single Ti adatom on the Ru(0001) surface
functional: transition-state theory on PBEsol with r²SCAN+rVV10's prefactor
remark: the same calculation in r2SCAN+rVV10 missed its lab check on barriers
hop frequency per pathway in the easiest direction at 25 °C: 1.1e+06 s⁻¹
hop frequency per pathway in the easiest direction at 100 °C: 2.3e+07 s⁻¹
hop frequency per pathway in the easiest direction at 250 °C: 7e+08 s⁻¹
hop frequency per pathway in the easiest direction at 400 °C: 4.7e+09 s⁻¹

Pt(111) (clean surface), (benzene)(1,3-cyclohexadiene)ruthenium adsorbed, simulation cell cross-section 1.07 nm²
functional: transition-state theory on rev-vdW-DF2//r²SCAN+rVV10
remark: this method missed its lab check on desorption; a lower, reacted state exists; its electronic state is in doubt
Arrhenius parameter Ea of molecular desorption at 250 °C: 1.34 eV
log10 of the molecular desorption rate constant in s⁻¹ at 150 °C: 2.7
log10 of the molecular desorption rate constant in s⁻¹ at 250 °C: 5.8
log10 of the molecular desorption rate constant in s⁻¹ at 350 °C: 7.9
log10 of the molecular desorption rate constant in s⁻¹ at 450 °C: 9.3

a-SiO₂ (4.1 OH/nm²), bis(cyclopentadienyl)dimethylhafnium adsorbed on a full inhibitor layer of (dimethylamino)trimethylsilane (bound by SiMe3(NMe2) + H* → SiC3H9* + C2H7N; 2.8 per nm²), 1.45 nm² periodic slab, gas held at 10 Pa
functional: transition-state theory on HSE06-D3(BJ)//r²SCAN+rVV10
remark: not checked against measurements; one patch of a glass that a learned potential made; the slab has a lower form; with estimated vibrations
common logarithm of the fraction of sites occupied by the intact molecule at equilibrium at 250 °C, disregarding reactions: -8.6

CH₃NCH₂* → CH₃NCH* + H* on the Si-terminated Mo₃Si(110) surface
functional: harmonic transition-state theory on rev-vdW-DF2
remark: this method missed its lab check on barriers
base-10 logarithm of the forward reaction rate constant in s⁻¹ at 200 °C: 6.8
base-10 logarithm of the forward reaction rate constant in s⁻¹ at 300 °C: 8.0
base-10 logarithm of the forward reaction rate constant in s⁻¹ at 400 °C: 8.9
log10 of the reverse rate constant in s⁻¹ at 300 °C, per site at unit coverages: 10.0
log10 of the fraction of gas-phase collisions with the surface that lead to reaction at 300 °C: 0.0

ceria (CeO2) [Fm-3m], Zn on Ce's site
functional: DD-RSH-CAM
most positive stable charge: 4 e
minimum stable charge state: -2 e

W(110) (clean surface), reaction C7H5O* + H2 → benzaldehyde + H* at a full inhibitor layer of benzaldehyde (bound by benzaldehyde → C7H5O* + ½ H2; 2.0 per nm²), simulation cell cross-section 1.48 nm²
functional: rev-vdW-DF2//r²SCAN+rVV10
remark: r2SCAN+rVV10 missed its lab check on layers' densities and losses
ΔEr for forming the adsorbed products from the non-interacting reactants: -0.92 eV
net reaction energy with reactants and products at infinite separation: 3.33 eV
desorption energy of the gaseous by-product: 4.25 eV

the reaction MoCp2* + O* → Mo(cyclo[CCHCHCHCH])(Cp)* + OH* on Mo(110)
functional: r²SCAN+rVV10//rev-vdW-DF2
remark: this method puts whole depositions too far uphill
ΔEr (each adsorbed species calculated separately): 0.51 eV

amorphous-phase InGaZnO₄, Zn atom (neighbours O at 1.94, 1.95 and 2.01 Å; nearest metal Ga at 2.90 Å; 1.91 Å from the defect) at an O vacancy (charge +1; the missing O was bonded to 2 Ga and 2 Zn; nearest metals Ga at 1.6 Å, Zn at 1.9 Å, Zn at 2.4 Å, Ga at 2.4 Å and Zn at 3.5 Å)
functional: HSE06 on r²SCAN geometries
remark: a learned potential made the glass; this form is never the stable one in HSE06
s-projected atomic spin population (PAW sphere): 0.047 electrons
p spin population ρp inside the atom's PAW sphere: 0.048 electrons
d-orbital spin population in the atom's PAW sphere: 0.008 electrons

3C-SiC [F-43m], vacancy of C next to a vacancy of Si, 3C polytype, charge 0, spin 1, about C3v symmetry, nucleus: Si with 4 C at 1.88 to 1.89 Å, 4.72 Å from the atom with the most spin, mean of 3 alike
functional: DFT-HSE06
remark: the isotropic part lacks core polarization
weakest principal silicon-29 hyperfine coupling: 0.71 MHz
²⁹Si principal hyperfine coupling constant (intermediate in magnitude): 0.88 MHz
²⁹Si A-tensor eigenvalue of greatest magnitude: 1.01 MHz

monoclinic hafnium oxide [P2₁/c], Mg_Hf–N_O, charge +2, spin 1/2, on the O site with 3 Hf at a mean 2.08 Å, about C1 symmetry, nucleus: O with 1 N at 1.36 Å and 2 Hf at 2.15 to 2.26 Å, 1.36 Å from the atom with the most spin
functional: DFT-HSE06
p contribution to the site's PAW-sphere spin magnetisation: 0.094 electrons

a-Al₂O₃ (7.2 OH/nm²), reaction SiMe3Cl → SiC3H9* + Cl* (SiMe3Cl = chlorotrimethylsilane), 1.11 nm² periodic slab, gas held at 10 Pa
functional: transition-state theory on r²SCAN+rVV10
remark: this method missed its lab check on sticking probabilities; one patch of a glass that a learned potential made; the slab has a lower form; with estimated vibrations
log10 A (s⁻¹), reaction from the adsorbed state, 250 °C: 10.9
log10 of the rate constant from the adsorbed state in s⁻¹ at 250 °C: 3.6

ZrSiO4 [I41/amd], N on O's site, charge 0, spin 1/2, about Cs symmetry, nucleus: O with 1 Si at 1.62 Å and 2 Zr at 2.13 to 2.27 Å, 2.81 Å from the atom with the most spin, mean of 2 alike
functional: PBEsol on HSE06 geometries
¹⁷O isotropic hyperfine coupling constant: -1.38 MHz
axial component of the ¹⁷O hyperfine tensor, (A∥ − A_iso)/2: -3.65 MHz
atomic spin population (Voronoi partitioning): 0.021 electrons